DFT results

PET-OMat-S (machine-learned potential) predicts that TaMoN2 (space group P3m1) has an elastic constant C44 of 25.61 GPa, a Poisson's ratio (Hill average) of 0.417, a longitudinal speed of sound in a polycrystal of 5.428 km/s, a transverse speed of sound in a polycrystal of 2.044 km/s and an elastic Debye temperature of 297.0 K.
DFT-PBE predicts that Mg2SnSiO6 (space group R3) (+2.4% uniaxial strain along [0001]) has a lowest optical phonon at the zone centre (negative if imaginary) of 183.4 cm⁻¹, a mean electronic relative permittivity of 3.566, a long-wavelength refractive index (mean over directions) of 1.889 and a birefringence (extraordinary less ordinary index) of -0.100.
PET-OMAD-S (machine-learned potential) predicts that Li2BiSbTe4 (space group Pmma) has a volume of 28.1 Å³ per atom.
revTPSS predicts that TaTi2Co6 (space group C222) has a density of states within about 0.2 eV of the Fermi level of 1.151 states/eV per atom, a spin polarisation near the Fermi level of -60.01 % and a largest spin moment on one atom of 0.915 μB.